Simulation summary

Crystal, Space group, Case, Theory, Remark, Result
peroxide-type STH defect (q = +2) in a-InGaZnO (In/Ga/Zn = 1/1/4), -, "localized within a few Å of a VBM O site, initial d(O–Zn) = 1.90, 2.00, 2.04, 2.05 Å", r²SCAN, "a learned potential made the glass; not checked against measurements, and a related check on crystals missed; one site in one model; includes a lasting rearrangement of the glass; the holes would rather be in the valence band", transition level below conduction band (+2/0) 1.42 eV; transition level above valence band (+2/0) -0.21 eV
α-cristobalite SiO2(101) with 4.9 single silanols per nm², -, "reaction O-SiI3* + H → O-SiI2* + HI (ligand's removal by a hydrogen atom; following O-H* + SiI4 → O-SiI3* + HI; the grafted Si is bonded to one O of the surface), 1.63 nm² cell", HSE06-D3(BJ)//r2SCAN+rVV10, not checked against measurements, "reaction energy (from the separated reactants to the separated products) -0.01 eV; reaction energy (from the separated reactants to the adsorbed products, before desorption) -0.46 eV; desorption energy of the gaseous product 0.45 eV"
Ta(HI)NI2 adsorbed on (10-11)-oriented ε-TaN terminated by nitrogen atoms, -, -, r2SCAN+rVV10//rev-vdW-DF2, "the same calculation in rev-vdW-DF2 missed its lab check; some starts fell apart, so it may be short-lived", "formation energy (against Ta(s), HI(g), NH3(g) and H2(g)) -6.48 eV"
gas-phase dissociation Hf(NMe2)2(OEt) → Hf(NMe2)2 + OEt, -, -, r2SCAN-D4//ωB97X-D3(BJ), not checked against measurements; a structure keeps a stray imaginary mode, bond dissociation energy at 0 K 5.12 eV
cyclo[C(CH)CHCHCHCH]_ads → cyclo[C(C)CHCHCHCH]_ads + H_ads at the rhodium (211) surface, -, -, rev-vdW-DF2, not checked against measurements, reaction energy (each species adsorbed separately) -0.41 eV
"slab model of the monoclinic ZrO2 (-111) surface (P21/c, free-standing, 8 cation layers)", -, "double-sided H2O adsorption, 4 per side per 44 Å² cell", r2SCAN+rVV10, not checked against measurements; some molecules are loosely bound and turn easily; sensitive to the arrangement of H; the k-mesh can miss a band edge, ionisation energy (face with the higher vacuum level) 5.64 eV; ionisation energy (face with the lower vacuum level) 5.58 eV; electron affinity (face with the higher vacuum level) 1.46 eV; electron affinity (face with the lower vacuum level) 1.40 eV; calculated band gap (counting any surface states) 4.17 eV
reaction Al(CH3)* → Al* + CH3* on Al-terminated RuAl(100), -, -, RPBE//rev-vdW-DF2, -, activation barrier from the adsorbed reactant 0.21 eV
2H-S2W, -, point defect Se_S, HSE, -, only stable charge 0.00 e
4H-CSi, No. 186, "point defect Ti_C, 4H polytype, hexagonal C site, charge state +2, Ti relaxed off-center, resembling a vacancy-interstitial pair", r²SCAN, -, distance from Ti to C (the 3rd to 4th nearest C among the neighbors of Ti and of its starting site) 2.43 Å; stretching force constant between Ti and C (the 3rd to 4th nearest C among the neighbors of Ti and of its starting site) 1.9 eV/Å²; distance from Ti to Si (the 4th to 5th nearest Si among the neighbors of Ti and of its starting site) 2.44 Å; stretching force constant between Ti and Si (the 4th to 5th nearest Si among the neighbors of Ti and of its starting site) 7.6 eV/Å²; distance from Ti to Si (the 6th nearest Si among the neighbors of Ti and of its starting site) 3.29 Å; stretching force constant between Ti and Si (the 6th nearest Si among the neighbors of Ti and of its starting site) -1.1 eV/Å²
c-[C(C(C)(CH2))CCHC(CH2)CHCH]* + O* → c-[C(C(C)(CH2))CCC(CH2)CHCH]* + OH* on Ru(10-15), -, -, RPBE//rev-vdW-DF2, not checked against measurements, reaction energy (each species adsorbed separately) 0.16 eV
"In-Ga-Zn oxide (amorphous, 2:1:1 metal atomic ratio)", -, "In atom (neighbours O at 2.08, 2.14, 2.19, 2.19, 2.22 and 2.38 Å; nearest metal Zn at 3.18 Å), defect-free, melt-quenched sample 1", r2SCAN ΔSCF, not checked against measurements; a learned potential made the glass, core-level In 3d binding-energy shift (relative to its element's mean in the defect-free film) -0.25 eV
near-interfacial H_i defect in an a-Al2O3/a-InGaZnO4 stack, -, "0.8 Å from interface 1 in a-InGaZnO4, bonded to 1 O for q = +1 and to 1 Ga + 1 Zn for q = -1", TASK, one site in one model; one charge is only metastable; the same calculation in HSE06 missed its lab check, transition level above valence band of amorphous InGaZnO4 (+1/-1) 3.30 eV
O2 interstitial in amorphous In-Ga oxide with a cation ratio of In:Ga = 1:1, -, "net charge 0, triplet molecular O2, not bound to a metal through either O", r²SCAN, a learned potential made the glass, "O-O bond length 1.212 Å; highest harmonic wavenumber of the defect's atoms, with the host held 1533 cm-1; mean Bader charge of that O -0.06 e"
Co(0001) (clean surface), -, "reaction [C4H9S]* + MoO2Cl2 → Cl* + [C4H9S]MoO2Cl at a full inhibitor layer of butanethiol (bound by BuSH → C4H9S* + ½ H2; 6.1 per nm²), lateral cell area: 1.47 nm²", r2SCAN+rVV10, "not checked against measurements; from a constrained structure, not a true saddle; the top may be a constrained point on the way into the layer", transition-state energy (relative to the separated reactants) 1.80 eV
Sc-substituted polar orthorhombic Hf0.5Zr0.5O2 with Sc on 6.25% of cation sites and 1.56% of the O sites vacant to compensate it, -, "(111) film, -3% biaxial strain, Hf15Zr15Sc2O63 SQS cell, homogeneous polarization switching with polar and spacer layers interchanged", r2SCAN+rVV10, -, volume per cation site (at the transition state) 32.76 Å³; calculated band gap (at the transition state) 4.15 eV
tantalum atom replacing hafnium in a free-standing 1T-HfSe2 monolayer, -, -, rev-vdW-DF2, "a lower bound, as the guest's own compounds aren't counted; not checked against measurements", "formation energy when neutral (Hf-rich, with Ta from bcc Ta) 2.11 eV; formation energy when neutral (Se-rich, with Ta from bcc Ta) -1.71 eV"
InAl7N8, Cm, "Gd on In's site, an ordered alloy", HSE, the host's gap may be too narrow; 4f levels left out, transition level above valence band (+1/0) 0.38 eV; transition level below conduction band (+1/0) 4.17 eV
clean GaAs(001)-β2(2×4), -, "reaction H2S(g) → SH* + H* (dissociative adsorption; SH goes to the Ga atom and H to the As atom) at a threefold atom at the trench's edge and the dimer atom that it bears (bare Ga and bare As), 2.55 nm² cell", transition-state theory on r2SCAN+rVV10, this method missed its lab check on barriers, "log10 of the rate of crossing the barrier in s⁻¹ (from the gas at 1 Torr, per free site, 400 °C) 2.7; log10 of the rate of crossing the barrier in s⁻¹ (from the gas at 1 Torr, per free site, 550 °C) 2.7; log10 of the rate of crossing the barrier in s⁻¹ (from the gas at 1 Torr, per free site, 700 °C) 2.7; log10 of the rate constant of crossing the barrier in s⁻¹ (from the adsorbed state, 400 °C) 7.9; log10 of the rate constant of crossing the barrier in s⁻¹ (from the adsorbed state, 550 °C) 8.8; log10 of the rate constant of crossing the barrier in s⁻¹ (from the adsorbed state, 700 °C) 9.4"
"CoSi2/AlN/CoSi2 stack in short circuit ((0001)-oriented wurtzite film, Si-terminated (111) electrodes)", -, "film thickness 8 cation planes, fluorite CoSi2 electrodes strained to the film, sharp interfaces, single domain", r2SCAN+rVV10, not checked against measurements; an electrode reconstructed, out-of-plane electric field in the film (negative if it opposes the polarization) 2.7 MV/cm
free-standing (010) slab of polar orthorhombic (Pca21) Hf0.5Zr0.5O2 with 6 cation layers, -, "polarization along c, alternating Hf and Zr planes, 2 O per 27 Å² cell on each surface replaced by 2 F each", HSE06 on r2SCAN+rVV10 geometries, this method missed its lab check; it may have no barrier to the lower form; only metastable; the k-mesh can miss a band edge, "ionisation energy (from the bulk band edge, mean of both faces) 8.54 eV"
scandium-doped wurtzite GaN (41.7% of cation sites), -, "fully relaxed, single Ga28Sc20N48 SQS", HSE, not checked against measurements, longitudinal sound speed along c at open circuit 7.00 km/s
amorphous Al2O3 with 7.2 OH per nm², -, "C atom (bonded to H and 2 C; C-C 1.38 to 1.43 Å; one of 4 alike) of intact adsorbed MgCp2, coverage 0.90 per nm²", HSE06 ΔSCF on r2SCAN+rVV10 geometries, "its lab check passed, but had no case like this; one small patch, and a learned potential made the glass; the surface is metastable, as it has a lower form; partly dissociated, with a bond stretched by over 18%; a bond of the surface opens", "core-level C 1s binding energy (from the vacuum level of the adsorbate-free surface, calibrated to one measured line) 288.42 eV"
Hf(CH3O)4 + HCl → Hf(CH3O)3Cl + CH3OH (gas-phase protonolysis), -, -, PBE0-D3(BJ) on a saddle from the learned potential OrbMol-v2, not checked against measurements; DFT didn't confirm this saddle, transition-state electronic energy relative to the separated reactants (singlet path) -30.8 kJ/mol
"dissociative (e,2e) reaction of gas-phase ZnCl(O2CH) leading to neutral ZnCl and structurally rearranged O2CH⁺", -, -, ωB97M-V//ωB97X-D3(BJ), not checked against measurements, thermochemical threshold energy at 0 K 11.90 eV
cyclo[CCCHCHCH] adsorbed on Ni/Si-terminated NiSi(111) precovered with 13.0 Si per nm², -, simulation cell of 1.16 nm² in the surface plane, RPBE//rev-vdW-DF2, the same calculation in rev-vdW-DF2 missed its lab check on clean surfaces; an adsorbed state may be short-lived, change in adsorption energy from the clean surface (positive if weaker) 0.25 eV
elementary step SiClF3* + * → SiF3* + Cl* on NbSi2(10-12) with Si termination, -, -, optB88-vdW//rev-vdW-DF2, not checked against measurements, reaction energy (each species adsorbed separately) -0.87 eV
I⁺ fragment ion production via e⁻ + FeI3 → FeI2 + I⁺ + 2e⁻ in the gas phase, -, -, B2GP-PLYP-D3(BJ)//ωB97X-D3(BJ), "not checked against measurements; includes a large, rough spin-orbit shift", thermochemical threshold energy at 0 K 11.49 eV
gaseous WOF4, -, name: tetrafluorooxotungsten, r2SCAN-D4//ωB97X-D3(BJ), not checked against measurements, vertical ionization energy 13.57 eV; adiabatic ionization energy 12.54 eV; vertical electron affinity 1.54 eV; adiabatic electron affinity 2.05 eV; anion vertical detachment energy 2.63 eV
Mo(110) with adsorbed CH3CHCH, -, -, RPBE//rev-vdW-DF2, "the same calculation in rev-vdW-DF2 missed its lab check; some starts fell apart, so it may be short-lived", formation energy (against CH4(g) and H2(g)) 2.43 eV
a-Al2O3 on a-In3GaZn2O8, -, Ga atom (bonded to 3 O at 1.83 to 1.86 Å and 1 In at 2.71 Å; 1.8 Å from the defect's centre; 1.1 Å into the amorphous In3GaZn2O8 from the interface) at an O vacancy (charge 0; 0.1 Å into the amorphous In3GaZn2O8 from the interface) in a stack, r2SCAN ΔSCF on HSE06 geometries, atoms' shifts narrowly missed their lab check; one small model of the interface; not converged with the cell's size, core-level Ga 2p binding-energy shift (relative to the mean line inside the amorphous In3GaZn2O8 without the defect) -0.64 eV
rhombohedral YOF, R-3m, As on Y's site, DD-RSH-CAM, the host's gap may be too wide, transition level above valence band (+2/0) 4.07 eV; transition level below conduction band (+2/0) 4.45 eV; transition level above valence band (0/-2) 6.13 eV; transition level below conduction band (0/-2) 2.40 eV
F-terminated monoclinic HfO2(001) (7.6 bridging F/nm²), -, "surface Hf atom (bonded to 4 O and 2 F, and to Cl of the adsorbate; 1.0 Å below the adsorbate-free surface's top heavy atom) beside intact adsorbed MoO2Cl2, adsorbed at an areal density of 0.95/nm²", r2SCAN ΔSCF on r2SCAN+rVV10 geometries, "its lab check passed, but had no case like this; one of several forms of this termination; the surface is metastable, as it has a lower form; partly dissociated, with a bond stretched by over 18%; less sure for a transition metal in a compound", core-level Hf 4f7/2 binding-energy shift (relative to the substrate's own line) 0.61 eV; initial-state part of the Hf 4f7/2 shift (relative to the substrate's own line) 0.46 eV; final-state (screening) part of the Hf 4f7/2 shift (relative to the substrate's own line) 0.15 eV